Simulation summary

GaNb2S4 (Imm2, no. 44) by r2SCAN → ħω_p 2.47 eV, r.m.s. Fermi speed 3.53 ×10⁵ m/s, λ × ρ_0 29.7 ×10⁻¹⁶ Ω m², min. plasma freq. 1.54 eV, largest principal plasma frequency 3.04 eV, electrical resistivity times electron mean free path (ρ·λ) for transport along the best axis 19.4 ×10⁻¹⁶ Ω m²
Ca2Zn15Ga2 (R-3m, no. 166) by r2SCAN → ħω_p 4.54 eV, r.m.s. Fermi speed 7.50 ×10⁵ m/s, λ × ρ_0 19.3 ×10⁻¹⁶ Ω m², min. plasma freq. 4.52 eV, largest principal plasma frequency 4.55 eV, electrical resistivity times electron mean free path (ρ·λ) for transport along the best axis 18.9 ×10⁻¹⁶ Ω m²
Sc3Ni2Zn3 (P-62m) by r2SCAN → ħω_p 3.69 eV, r.m.s. Fermi speed 3.63 ×10⁵ m/s, λ × ρ_0 15.0 ×10⁻¹⁶ Ω m², min. plasma freq. 2.86 eV, largest principal plasma frequency 4.95 eV, electrical resistivity times electron mean free path (ρ·λ) for transport along the best axis 9.85 ×10⁻¹⁶ Ω m²
Cu4Zn3 (I4/mmm, no. 139) by r2SCAN → ħω_p 8.95 eV, r.m.s. Fermi speed 12.2 ×10⁵ m/s, λ × ρ_0 7.67 ×10⁻¹⁶ Ω m², min. plasma freq. 8.89 eV, largest principal plasma frequency 8.98 eV, electrical resistivity times electron mean free path (ρ·λ) for transport along the best axis 7.46 ×10⁻¹⁶ Ω m²
Sc3AlO (Cmcm) by r2SCAN → ħω_p 3.30 eV, r.m.s. Fermi speed 3.35 ×10⁵ m/s, λ × ρ_0 16.4 ×10⁻¹⁶ Ω m², min. plasma freq. 1.54 eV, largest principal plasma frequency 4.90 eV, electrical resistivity times electron mean free path (ρ·λ) for transport along the best axis 8.09 ×10⁻¹⁶ Ω m²
Ti2MoPt (P4/mmm) by r2SCAN → ħω_p 4.94 eV, r.m.s. Fermi speed 5.29 ×10⁵ m/s, λ × ρ_0 11.5 ×10⁻¹⁶ Ω m², min. plasma freq. 4.19 eV, largest principal plasma frequency 6.16 eV, electrical resistivity times electron mean free path (ρ·λ) for transport along the best axis 8.08 ×10⁻¹⁶ Ω m²
TiIrPdAl (I-4m2, no. 119) by r2SCAN → ħω_p 2.19 eV, r.m.s. Fermi speed 3.06 ×10⁵ m/s, λ × ρ_0 35.0 ×10⁻¹⁶ Ω m², min. plasma freq. 1.89 eV, largest principal plasma frequency 2.69 eV, electrical resistivity times electron mean free path (ρ·λ) for transport along the best axis 21.8 ×10⁻¹⁶ Ω m²
Ba8Rh2Ag (C2/m, no. 12) by r2SCAN → ħω_p 1.68 eV, r.m.s. Fermi speed 2.69 ×10⁵ m/s, λ × ρ_0 49.9 ×10⁻¹⁶ Ω m², min. plasma freq. 1.29 eV, largest principal plasma frequency 2.07 eV, electrical resistivity times electron mean free path (ρ·λ) for transport along the best axis 31.9 ×10⁻¹⁶ Ω m²